Computed values

crystal & system & functional & remark & isotropic hyperfine constant a$_{iso}$ of ¹³⁹La [MHz] & anisotropic ¹³⁹La hyperfine coupling constant b (A∥ = a + 2b) [MHz] \\
\hline
A-type lanthanum(III) oxide & pair made of an oxygen-site vacancy and a hafnium atom occupying a lanthanum lattice site (V$_\text{O}$–Hf$_\text{La}$), charge -2, spin 3/2, on the O site with 4 La at a mean 2.39 Å, about C3v symmetry, nucleus: La with 7 O at 2.36 to 2.80 Å, 3.69 Å from the atom with the most spin & HSE & hardly checked against measurements for such a metal; the ground state is unsure; the orbital term is left out, and may be large; the isotropic part lacks core polarization & 57.9 & 6.78 \\